formula	symmetry	case	method	remark	result
tetragonal ScPt5Sn2	#139	-	PET-OMAD-S (machine-learned potential)	-	elastic constant C44 35.72 GPa; Poisson's ratio (Hill average) 0.403; longitudinal speed of sound in a polycrystal 3.650 km/s; transverse speed of sound in a polycrystal 1.469 km/s; elastic Debye temperature 193.5 K
GaAl4BSb6	P3m1	-	DFT-PBEsol	-	elastic constant C44 27.37 GPa; Poisson's ratio (Hill average) 0.274; Vickers hardness (empirical estimate) 4.583 GPa; longitudinal speed of sound in a polycrystal 4.578 km/s; transverse speed of sound in a polycrystal 2.554 km/s; elastic Debye temperature 281.0 K
Ni9AuBi2	P4/mmm	-	SevenNet-l3i5 (machine-learned potential)	-	elastic constant C44 59.44 GPa; Poisson's ratio (Hill average) 0.353; longitudinal speed of sound in a polycrystal 4.411 km/s; transverse speed of sound in a polycrystal 2.100 km/s; elastic Debye temperature 295.2 K
HfZrFe4	P-3m1	on the lattice of HfTiFe4	MACE-MPA-0 (machine-learned potential)	-	elastic constant C44 54.37 GPa; Poisson's ratio (Hill average) 0.350; longitudinal speed of sound in a polycrystal 5.195 km/s; transverse speed of sound in a polycrystal 2.496 km/s; elastic Debye temperature 350.2 K
TiGaCl6	R-3	-	SevenNet-0 (machine-learned potential)	-	elastic constant C44 21.75 GPa; Poisson's ratio (Hill average) 0.140; longitudinal speed of sound in a polycrystal 3.817 km/s; transverse speed of sound in a polycrystal 2.469 km/s; elastic Debye temperature 280.4 K
trigonal NaMgBiI6	#149	-	MACE-MPA-0 (machine-learned potential)	-	elastic constant C44 2.92 GPa; Poisson's ratio (Hill average) 0.328; longitudinal speed of sound in a polycrystal 2.020 km/s; transverse speed of sound in a polycrystal 1.022 km/s; elastic Debye temperature 98.29 K
rhombohedral Ni4Sn	#166	-	PET-OMat-S (machine-learned potential)	-	elastic constant C44 67.60 GPa; Poisson's ratio (Hill average) 0.377; longitudinal speed of sound in a polycrystal 4.683 km/s; transverse speed of sound in a polycrystal 2.078 km/s; elastic Debye temperature 293.6 K
MnPb3S2Te2	R-3m	-	PET-OMat-S (machine-learned potential)	-	elastic constant C44 29.66 GPa; Poisson's ratio (Hill average) 0.388
HfGeO4	I-4m2	-	SevenNet-l3i5+D3(BJ) (machine-learned potential)	-	elastic constant C44 42.05 GPa; Poisson's ratio (Hill average) 0.357; longitudinal speed of sound in a polycrystal 5.951 km/s; transverse speed of sound in a polycrystal 2.804 km/s; elastic Debye temperature 405.2 K
Ca3Au2AgIn3	P-62m	-	PET-OMAD-S (machine-learned potential)	-	elastic constant C44 35.34 GPa; Poisson's ratio (Hill average) 0.326; longitudinal speed of sound in a polycrystal 3.362 km/s; transverse speed of sound in a polycrystal 1.708 km/s; elastic Debye temperature 199.9 K
tetragonal IrNi2Cu2Al5	#99	-	PET-OMat-S (machine-learned potential)	-	elastic constant C44 98.57 GPa; Poisson's ratio (Hill average) 0.327; longitudinal speed of sound in a polycrystal 5.576 km/s; transverse speed of sound in a polycrystal 2.826 km/s; elastic Debye temperature 402.7 K
Mg2Sc2O5	P63/mmc	-	SevenNet-l3i5 (machine-learned potential)	-	elastic constant C44 51.78 GPa; Poisson's ratio (Hill average) 0.327; longitudinal speed of sound in a polycrystal 8.135 km/s; transverse speed of sound in a polycrystal 4.125 km/s; elastic Debye temperature 592.7 K
cubic NiAgAs	#216	-	optB88-vdW	-	elastic constant C44 0.98 GPa; Poisson's ratio (Hill average) 0.473; longitudinal speed of sound in a polycrystal 3.773 km/s; transverse speed of sound in a polycrystal 0.852 km/s; elastic Debye temperature 112.6 K
ScBi3Sb2Se9	P3m1	-	MACE-MPA-0+D3(BJ) (machine-learned potential)	-	elastic constant C44 17.13 GPa; Poisson's ratio (Hill average) 0.304
In2Ga2Al3Sb7	R3m	-	PET-MAD-S 1.6 (machine-learned potential)	-	elastic constant C44 22.02 GPa; Poisson's ratio (Hill average) 0.277; Vickers hardness (empirical estimate) 3.718 GPa; longitudinal speed of sound in a polycrystal 3.997 km/s; transverse speed of sound in a polycrystal 2.219 km/s; elastic Debye temperature 234.5 K
hexagonal YAuPb	#194	-	SevenNet-0 (machine-learned potential)	doubtful: it relaxed to a cell whose proportions differ from the given one's by over 8%	elastic constant C44 18.57 GPa; Poisson's ratio (Hill average) 0.389; longitudinal speed of sound in a polycrystal 2.887 km/s; transverse speed of sound in a polycrystal 1.231 km/s; elastic Debye temperature 143.3 K
Nb4ZnAlC2	P-6m2	-	PET-OMat-S (machine-learned potential)	-	elastic constant C44 93.70 GPa; Poisson's ratio (Hill average) 0.262; longitudinal speed of sound in a polycrystal 6.226 km/s; transverse speed of sound in a polycrystal 3.535 km/s; elastic Debye temperature 476.2 K
cubic PtCo3Al4	#229	-	DFT-r2SCAN	-	elastic constant C44 139.0 GPa; largest spin moment on one atom 0.813 μB; Poisson's ratio (Hill average) 0.264; longitudinal speed of sound in a polycrystal 6.215 km/s; transverse speed of sound in a polycrystal 3.518 km/s; elastic Debye temperature 504.6 K
LuCr2AlO6	R3	-	DFT-HSE06	-	elastic constant C44 122.0 GPa; largest spin moment on one atom 2.623 μB; Poisson's ratio (Hill average) 0.285; longitudinal speed of sound in a polycrystal 7.434 km/s; transverse speed of sound in a polycrystal 4.078 km/s; elastic Debye temperature 623.8 K
tetragonal La2Pd4Al3Si	#115	with the lattice vectors of La2Pd4Ga3Si	SevenNet-0 (machine-learned potential)	-	elastic constant C44 14.53 GPa; Poisson's ratio (Hill average) 0.426; longitudinal speed of sound in a polycrystal 4.128 km/s; transverse speed of sound in a polycrystal 1.483 km/s; elastic Debye temperature 185.7 K
cubic TiPdPb	#216	-	DFT-r2SCAN	-	elastic constant C44 48.00 GPa; Poisson's ratio (Hill average) 0.346; longitudinal speed of sound in a polycrystal 4.217 km/s; transverse speed of sound in a polycrystal 2.048 km/s; elastic Debye temperature 250.3 K
rhombohedral Sc8Si4TeSe3	#166	-	DFT-r2SCAN	-	elastic constant C44 60.56 GPa; Poisson's ratio (Hill average) 0.245; longitudinal speed of sound in a polycrystal 5.853 km/s; transverse speed of sound in a polycrystal 3.399 km/s; elastic Debye temperature 405.1 K
tetragonal Ni5GaP	#123	-	MACE-MPA-0 (machine-learned potential)	-	elastic constant C44 89.94 GPa; Poisson's ratio (Hill average) 0.322; longitudinal speed of sound in a polycrystal 5.842 km/s; transverse speed of sound in a polycrystal 2.994 km/s; elastic Debye temperature 440.1 K
Ag2CaGe	Fm-3m	-	vdW-DF-C09	-	elastic constant C44 37.24 GPa; Poisson's ratio (Hill average) 0.422
tetragonal TaRhPtZn	#119	-	PET-OMat-S (machine-learned potential)	-	elastic constant C44 90.05 GPa; Poisson's ratio (Hill average) 0.340; longitudinal speed of sound in a polycrystal 4.629 km/s; transverse speed of sound in a polycrystal 2.280 km/s; elastic Debye temperature 307.6 K
rhombohedral Nb4W2RuCu	#166	-	SevenNet-0 (machine-learned potential)	-	elastic constant C44 18.40 GPa; Poisson's ratio (Hill average) 0.448; longitudinal speed of sound in a polycrystal 4.503 km/s; transverse speed of sound in a polycrystal 1.386 km/s; elastic Debye temperature 184.7 K
trigonal In5AlP3Sb3	#156	-	DFT-r2SCAN	-	elastic constant C44 24.42 GPa; Poisson's ratio (Hill average) 0.286; Vickers hardness (empirical estimate) 4.154 GPa; longitudinal speed of sound in a polycrystal 4.285 km/s; transverse speed of sound in a polycrystal 2.347 km/s; elastic Debye temperature 252.6 K
tetragonal MgGeS2	#123	-	vdW-DF-cx	-	elastic constant C44 33.88 GPa; Poisson's ratio (Hill average) 0.216; longitudinal speed of sound in a polycrystal 6.184 km/s; transverse speed of sound in a polycrystal 3.721 km/s; elastic Debye temperature 458.7 K
rhombohedral Be3HgZn3Te7	#160	-	SevenNet-0 (machine-learned potential)	-	elastic constant C44 11.73 GPa; Poisson's ratio (Hill average) 0.357; longitudinal speed of sound in a polycrystal 3.397 km/s; transverse speed of sound in a polycrystal 1.600 km/s; elastic Debye temperature 178.0 K
NiMgAs	F-43m	on the lattice of NiZnAs	DFT-r2SCAN	-	elastic constant C44 53.70 GPa; largest spin moment on one atom 0.000 μB; Poisson's ratio (Hill average) 0.330; longitudinal speed of sound in a polycrystal 5.905 km/s; transverse speed of sound in a polycrystal 2.973 km/s; elastic Debye temperature 404.3 K
Co2IrNi3Ga2	P-4m2	-	SevenNet-l3i5 (machine-learned potential)	-	elastic constant C44 92.82 GPa; Poisson's ratio (Hill average) 0.358; longitudinal speed of sound in a polycrystal 4.934 km/s; transverse speed of sound in a polycrystal 2.317 km/s; elastic Debye temperature 338.9 K
rhombohedral AgAu3Ga4O8	#166	-	DFT-PBEsol	-	elastic constant C44 27.02 GPa; Poisson's ratio (Hill average) 0.346; longitudinal speed of sound in a polycrystal 5.061 km/s; transverse speed of sound in a polycrystal 2.457 km/s; elastic Debye temperature 359.5 K